Simulation summary

Formula	Symmetry	Theory	Colour parameter L*	CIE 1976 a* coordinate	b* value	Chroma C*
W5Ta6Ti	#71	DFT (r2SCAN)	75	3	1	3